Computed values

Compound, Space group, Functional, net spin moment [Bohr magnetons per atom]
cubic S2V, "Pa-3, no. 205", PBE, 1.00